DFT results

L12 triiron aluminide by r2SCAN → density 6.68 g/cm³, energy above competing phases 12 meV/atom, cohesive energy 4.57 eV/atom, states at Fermi level 0.38 per eV per atom [experiment: Fe3Al (Fm-3m): density = 6.72 g/cm³]
Cu₃AlTe₄ in I-42m by BEEF-vdW → density 5.48 g/cm³, states at Fermi level 0.73 per eV per atom
HfSbPS6 in P-1 by r²SCAN+rVV10 → density 4.02 g/cm³, energy above competing phases 48 meV/atom, cohesive energy 4.26 eV/atom
In3N in Cmc21 by r2SCAN → density 6.83 g/cm³, energy above competing phases 207 meV/atom, cohesive energy 2.84 eV/atom, states at Fermi level 0.25 per eV per atom
Bi2IrO7 in Pc by r²SCAN+rVV10 → density 8.88 g/cm³, energy above competing phases 58 meV/atom, cohesive energy 4.23 eV/atom, states at Fermi level 0.11 per eV per atom
Y₂ZrGeSe₆ in C2/m by r²SCAN+rVV10 → density 5.13 g/cm³, energy above competing phases 75 meV/atom, cohesive energy 5.03 eV/atom
MnRh3Sb4 in Aem2 by r²SCAN+rVV10 → density 9.19 g/cm³, cohesive energy 4.44 eV/atom, states at Fermi level 0.446 per eV per atom
TiVO4(NO3) in P21/m by r²SCAN+rVV10 → density 2.92 g/cm³, energy above competing phases 39 meV/atom, cohesive energy 5.40 eV/atom
NbWMn₆ in Cmme by r2SCAN → density 8.10 g/cm³, energy above competing phases 28 meV/atom, cohesive energy 4.21 eV/atom, states at Fermi level 0.63 per eV per atom
Sr₂LaTaO₆ in P2₁ by SCAN → density 6.62 g/cm³
Ti₂TcO₆ in Pnnm by r2SCAN → density 5.02 g/cm³, energy above competing phases 12 meV/atom, cohesive energy 6.39 eV/atom
ordered MgTe₀.₈S₀.₂ in R3m by r²SCAN+rVV10 → density 3.56 g/cm³, energy above competing phases 56 meV/atom, cohesive energy 3.31 eV/atom
GeTaO₄ in Pnna by r2SCAN → density 7.55 g/cm³, energy above competing phases 77 meV/atom, cohesive energy 6.27 eV/atom
Zr2CrB2 in P4/mbm by r2SCAN → density 6.38 g/cm³, cohesive energy 5.98 eV/atom, states at Fermi level 0.507 per eV per atom
Cu3InO6 in Ia-3 by r2SCAN → density 6.15 g/cm³, cohesive energy 3.89 eV/atom, states at Fermi level 0.596 per eV per atom
SrZr₃CS₅ in P2/m by r2SCAN → density 4.26 g/cm³, energy above competing phases 139 meV/atom, cohesive energy 5.81 eV/atom, states at Fermi level 0.35 per eV per atom
AgAuRu₂Se₅ in Cm by r²SCAN+rVV10 → density 8.59 g/cm³, energy above competing phases 224 meV/atom, cohesive energy 3.94 eV/atom, states at Fermi level 0.57 per eV per atom
Hf₄W₁₄Bi in P4/mmm, without spin polarization by r2SCAN → density 16.49 g/cm³, cohesive energy 7.31 eV/atom, states at Fermi level 0.40 per eV per atom
Mn₂O(PO₄) in P2₁/c by r²SCAN+U → density 3.97 g/cm³, energy above competing phases 15 meV/atom, states at Fermi level 0.08 per eV per atom
LiV₃OF₁₁ in P2₁ by r²SCAN+U+rVV10 → density 3.39 g/cm³, energy above competing phases 32 meV/atom
Mo₃Ag₂Si₅ in P4/nmm by r2SCAN → density 7.46 g/cm³, energy above competing phases 122 meV/atom, cohesive energy 4.84 eV/atom, states at Fermi level 0.38 per eV per atom
L10 CoPt in P4/mmm by r2SCAN → density 15.79 g/cm³, energy above competing phases 3 meV/atom, cohesive energy 5.34 eV/atom, states at Fermi level 0.70 per eV per atom [experiment: CoPt (phase not stated): density = 15.7 g/cm³ (X-ray density)]
Fe4CoB3 in I4/mcm by PBEsol → density 7.77 g/cm³, energy above competing phases 42 meV/atom, states at Fermi level 0.89 per eV per atom
MoCoPd₃P₅ in P2₁ by r²SCAN+rVV10 → density 7.05 g/cm³, energy above competing phases 86 meV/atom, cohesive energy 4.68 eV/atom, states at Fermi level 0.31 per eV per atom
YPSe₃ in P2₁/c by r²SCAN+rVV10 → density 4.74 g/cm³, energy above competing phases 43 meV/atom, cohesive energy 4.31 eV/atom
Ti2MoCo4Al in P4/mmm by r2SCAN → density 7.28 g/cm³, energy above competing phases 69 meV/atom, cohesive energy 5.02 eV/atom, states at Fermi level 0.42 per eV per atom
HfGe₃ in Pmma by r2SCAN → density 7.86 g/cm³, energy above competing phases 210 meV/atom, cohesive energy 4.65 eV/atom, states at Fermi level 0.34 per eV per atom
Sr4O2(SO4)S in P1 by r2SCAN → density 3.92 g/cm³, energy above competing phases 75 meV/atom, cohesive energy 5.05 eV/atom
LiVF₃ in R3c by r²SCAN+U → density 3.51 g/cm³, energy above competing phases 23 meV/atom
Pd₂Al₃O₇ in P3 by r2SCAN → density 5.76 g/cm³, energy above competing phases 102 meV/atom, cohesive energy 5.41 eV/atom, states at Fermi level 0.17 per eV per atom
Cr₂GeO₅ in P2₁/c by r²SCAN+U → density 5.05 g/cm³, energy above competing phases 2 meV/atom
LaMn₂SiC in Cmcm by r2SCAN → density 6.00 g/cm³, cohesive energy 4.93 eV/atom, states at Fermi level 0.401 per eV per atom